Computed values

## rhombohedral Y8Te4Se3S (space group #166)
r²SCAN+rVV10 results
absorption of a small sphere in water (400 to 700 nm): 30 μm²/μm³
absorption of a small sphere in water (700 to 1350 nm): 8.5 μm²/μm³